{"compound": "anatase (titanium dioxide)", "system": "Cu_{Ti}, charge +1, spin 2, about Cs symmetry, nucleus: O with 2 Ti at 1.91 to 1.93 Å and 1 Cu at 1.94 Å, 1.94 Å from the atom with the most spin", "method": "HSE06", "remark": "a lower, rearranged state exists", "¹⁷O Fermi contact term [MHz]": -16.4, "anisotropic ¹⁷O hyperfine coupling constant b (A∥ = a + 2b) [MHz]": -5.14, "¹⁷O NQCC [MHz]": -3.98, "quadrupole asymmetry parameter": 0.25, "N↑ − N↓ in the atom's Voronoi cell [electrons]": 0.127, "N_s↑ − N_s↓ in the atom's PAW sphere [electrons]": 0.009}
{"compound": "germanium-doped tetragonal-phase ZrO₂ (P42/nmc), doping level 6.25% of cation sites", "system": "polar-phase (111) in-plane lattice, ε_∥ = 0%, this phase in its lowest-energy epitaxial orientation, single quasirandom Zr₃₀Ge₂O₆₄ supercell", "method": "r2SCAN+rVV10", "V/N_cation [Å^3]": 33.55, "σ_in-plane, mean (+ tensile, − compressive) [GPa]": 0.4}
{"compound": "isolated neutral Ne–Mg diatomic system", "system": "lowest-energy electronic solution found, vs. two non-interacting atoms", "method": "scalar-relativistic r2SCAN", "remark": "not checked against measurements", "interaction energy ΔE_int at 0.35 Å [eV]": 840.9, "interaction energy ΔE_int at 0.4 Å [eV]": 594.3, "interaction energy ΔE_int at 0.45 Å [eV]": 432.7, "interaction energy ΔE_int at 0.5 Å [eV]": 324.7, "interaction energy ΔE_int at 0.6 Å [eV]": 200.4, "interaction energy ΔE_int at 0.7 Å [eV]": 138.3}
{"compound": "amorphous oxide with a metal composition of In:Ga:Zn = 1:3:6", "system": "O atom (neighbours Zn at 1.97 Å (which has 4 O), Zn at 2.01 Å (5 O), Zn at 2.05 Å (5 O), In at 2.10 Å (6 O)), undefected host, quenched structure no. 1, broadening width 1 eV, energies corrected to reproduce the experimental peak in ZnO", "method": "r2SCAN with a full core hole", "remark": "not checked against measurements; a learned potential made the glass", "maximum cross-section σ_max of the 1st of 3 O K-edge absorption peaks [Mb]": 1.02, "cross section at the 2nd of 3 maxima in the O K-edge NEXAFS [Mb]": 0.75, "σ_peak (O K-edge XAS, peak 3 of 3) [Mb]": 0.44}
{"compound": "β-silicon nitride", "system": "Siᵢ, spin-polarized, total moment 1 μB at charge state -3 and 0 μB at charge state -4, not the lowest-energy structure but a metastable one at charge state -3", "method": "HISS", "remark": "an unsure charge correction; such values missed their lab check", "optical ionization energy (vertical) for electron detrapping from charge -4 [eV]": 2.13, "vertical photoluminescence energy for hole capture at charge -4 [eV]": 4.49}
{"compound": "monoclinic HfO2", "space_group": "P21/c", "system": "Si on Hf's site next to interstitial O, charge 0, at a 4-fold site of O, C1 symmetry, local vibrational mode: the 2nd highest of 2, mainly a stretch of O-Si", "method": "r2SCAN", "remark": "may lie within the host's longitudinal optical band", "fraction of the mode's kinetic energy on one O atom 1.68 Å from the defect Si atom": 0.60, "fraction of the mode's kinetic energy localized on the defect's Si atom": 0.17}
{"compound": "O vacancy in the vicinity of the a-InGaZn₄O₇/a-Al₂O₃ interface", "system": "2.6 Å into the amorphous InGaZn4O7 from interface 2, total charge 0, reaction: the O vacancy + H2 → 2 H on its cations", "method": "HISS", "remark": "one path at one site in one model; the start differs between HSE06 and r2SCAN; not checked against measurements", "E_IS − E(site⁰) − E(H₂, gas) [eV]": 0.41}
{"compound": "H/Si(001)-(2×1)", "system": "neutral C atom on Si's site, periodic surface cell, 2.36 nm²", "method": "RPBE//r2SCAN+rVV10", "remark": "r2SCAN+rVV10 missed its lab check", "E_seg, 9th → 1st (outermost) layer (negative if favorable) [eV]": -0.96, "energy of the atom in the second layer relative to the ninth layer [eV]": -0.49, "ΔE(9→3) between dimer rows, negative when favorable [eV]": 0.38, "segregation energy to the 3rd atomic layer from the 9th, under a dimer row (negative = energetically favored) [eV]": -0.58, "fourth-layer segregation energy between the dimer rows, referenced to the ninth layer, negative if favourable [eV]": 0.26, "fourth-layer segregation energy under a dimer row, referenced to the ninth layer, negative if favourable [eV]": -0.42}